compound, symmetry, system, method, remark, result, experimental value
BaPbFeNbO6, F-43m, -, SCAN0, -, volume 12.8 Å³/atom, -
Zr4CoNi3Bi4, "P-43m, no. 215", -, r²SCAN, -, density 9.876 g/cm³; mean distance to the nearest neighbour 2.659 Å; lattice constant a 6.227 Å; mean distance from Ni to its 8 nearest neighbours 2.702 Å; mean distance from Co to its 8 nearest neighbours 2.680 Å, -
zirconium trisulfide, "P2_1/m, no. 11", "Zr-site Ag, 1/8 substitution", rVV10, -, net spin moment of the cell 0.956 μB; largest spin moment on one atom 0.151 μB, -
NiAg2Ir4, "Cm, no. 8", -, HSE, -, computed band gap 0.00 eV, -
LaYPd6, "P4/mmm, no. 123", -, LAK, -, density of states within about 0.4 eV of the Fermi level 0.281 states/eV per atom, -
Ti3Mo2Pt, "Cmmm, no. 65", "(010) slab, 6.6 Å slab", GGA-PBEsol, -, surface energy 2.35 J/m2, -
Y4CuSn8, "Pmm2, no. 25", "Y-site Hf (site 3 of 4), 1/8 substitution", GGA-PBEsol, -, substitution energy 1.25 eV, -
CrRh2Sn, "I4/mmm, no. 139", -, PBEsol+DMFT, -, largest lasting moment of a d shell in the paramagnet 3.517 μB; largest instantaneous moment of a d shell 3.751 μB, -
LaRhSn2, "Cmcm, no. 63", -, r2SCAN+D3(BJ)-ATM, -, formation energy -0.86 eV/atom, -
La2CuNiRu2Ge4, "C222, no. 21", -, r²SCAN, -, density of states within about 0.4 eV of the Fermi level 0.666 states/eV per atom; shear modulus (Hill average) 51.50 GPa; Young's modulus (Hill average) 133.9 GPa; energy of mixing from LaNiRuGe2 and LaCuRuGe2 in the I-4m2 structure 0.501 meV/atom; Poisson's ratio (Hill average) 0.300; longitudinal speed of sound in a polycrystal 4.720 km/s, -
HfTiAuCu, "P4mm, no. 99", "Cu-site Co, with 25% cobalt", r²SCAN, -, density of states within about 0.4 eV of the Fermi level 0.682 states/eV per atom, -
La2Ru3RhGe4, "P-4m2, no. 115", "neutral La on the Ru site (site 1 of 3), pure-element reservoirs, 30-atom supercell", HSE, doubtful: it includes the strain energy of another functional's geometry, formation energy 3.23 eV, -
PdSi3P2, "P1, no. 1", "Si-site In (site 6 of 6), 1/18 substitution", TM, -, substitution energy 1.16 eV, -
bismuth selenobromide, -, two-dimensional crystal, HSE, doubtful, ionization potential 7.10 eV, -
Fe3B2, "P4/mbm, no. 127", "Fe-site Ni (4-fold site), 1/24 substitution", r²SCAN, -, substitution energy -0.04 eV, -
MnZnFe4O8, "F-43m, no. 216", "Fe-site Ni, 1/8 substitution", r2SCAN+rVV10, "doubtful: the average over energy may be far from the value at the Fermi level itself, and can even change the other way", density of states within about 0.4 eV of the Fermi level 0.267 states/eV per atom; spin polarisation near the Fermi level 70.88 %, -
Y2NiAs2, "P6_3/mmc, no. 194", -, PET-OMat-S (machine-learned potential), -, elastic constant C44 58.34 GPa; Poisson's ratio (Hill average) 0.272; longitudinal speed of sound in a polycrystal 5.071 km/s; transverse speed of sound in a polycrystal 2.840 km/s; elastic Debye temperature 342.3 K, -
TiNb7, "I4/mmm, no. 139", "(100) slab, 11.5 Å slab", HSE, -, computed band gap 0.00 eV, "bulk Nb0.875Ti0.125 (alloy, Im-3m): band gap = 0 eV (a metal, no gap)"
delafossite YCuO2, "R-3m, no. 166", "Cu-site Rh, with 25% rhodium", GGA-PBEsol, -, net spin moment of the cell 1.989 μB, -
K2NaLiTe2, "P-4m2, no. 115", "neutral Te vacancy defect, 24-site supercell", HSE, -, computed widest gap near the Fermi level 1.516 eV; computed gap between filled and empty levels 1.035 eV, -
Ta5Nb3, "P4/mmm, no. 123", "(110) slab, 9.3 Å slab", GGA-PBEsol, doubtful, density of states within about 0.2 eV of the Fermi level 1.182 states/eV per atom, -
Fe2Rh2Pt5, Fmmm, "(001) surface, 11.5 Å film", r²SCAN, -, surface energy 2.23 J/m2, -
CrAu12Ag3, "P4/mmm, no. 123", -, GGA-PBEsol, -, density of states within about 0.4 eV of the Fermi level 0.371 states/eV per atom; spin polarisation near the Fermi level 10.07 %; largest spin moment on one atom 3.685 μB, -
TiRh5, "Cmmm, no. 65", -, r²SCAN, -, lattice constant a 3.803 Å; lattice constant b 11.50 Å; lattice constant c 3.813 Å; density 11.20 g/cm³; mean distance to the nearest neighbour 2.682 Å; shortest distance between two atoms 2.678 Å, -
Cd4ZnSe3S2, C2, -, B1WC, doubtful: it includes the strain energy of another functional's geometry, energy of mixing from Cd4ZnS5 and Cd4ZnSe5 in the I-4 structure 3.305 meV/atom, -
Y5Bi4Te, "I4/m, no. 87", "(110) slab, 13.9 Å slab", GGA-PBEsol, -, density of states within about 0.2 eV of the Fermi level 0.261 states/eV per atom, -
Sn4GeTe5, "I4, no. 79", "Ge-site Pb, 1/4 substitution", DD-RSH-CAM, -, computed widest gap near the Fermi level 0.652 eV; computed gap between filled and empty levels 0.652 eV, -
SrYAuSe3, "P2_1/m, no. 11", -, r²SCAN, -, electron effective mass 0.28 m_e, -
magnesium cyanamide, "R-3m, no. 166", "Mg-site Sn, 1/8 substitution", r²SCAN, -, substitution energy 4.91 eV, -
Sr3MnN3, "Cmcm, no. 63", "neutral Sr vacancy defect (site 2 of 2), 28-site supercell", r²SCAN, -, mean outward shift of the defect site's first shell of neighbours 0.194 Å; largest shift of a host atom 0.274 Å, -
SrCoSeO6, P312, -, MACE-MPA-0 (machine-learned potential), -, bulk modulus 96 GPa, -
Ba2AuCu3As4, "P-4m2, no. 115", "neutral Au on the Cu site (4-fold site), pure-element reservoirs, 40-atom supercell", HSE, doubtful: it includes the strain energy of another functional's geometry, formation energy 0.16 eV, -